Simulation summary

Fe3GaSi2 (P6/mmm), +0.8% (0001) biaxial strain; TM; mean density of states in a window of roughly ±0.4 eV centred on EF: 0.457 states/eV per atom; maximum site-projected spin moment: 1.640 μB
CuNiBi2In8 (I4/mmm); PBEsol; mean density of states in a window of roughly ±0.4 eV centred on EF: 0.447 states/eV per atom; VRH shear modulus G: 14.02 GPa; VRH Young's modulus: 38.73 GPa; highest phonon frequency at q = 0 for the cell used in the calculation: 177.1 cm-1; mixing energy relative to NiBiIn4 and CuBiIn4 in the P4/mmm structure: 0.018 meV atom⁻¹; VRH Poisson's ratio: 0.381